With HSE06 hybrid DFT, we obtain for a Rh-for-Ti substitution (Rh$_{Ti}$) in Ti$_{3}$Se$_{4}$ [P6$_{3}$/m, No. 176] (substituted fraction x = 1/12) (remark: doubtful: it includes the strain energy of another functional's geometry) a substitution energy of 2.30 eV. With DFT-LDA, we obtain for a S-for-N substitution (S$_{N}$) (next to 1 Ge and 2 Si) in GeSiN$_{2}$O [Pmm2, No. 25] (substituted fraction x = 1/16) (remark: doubtful: it includes the strain energy of another functional's geometry) a substitution energy of 2.55 eV.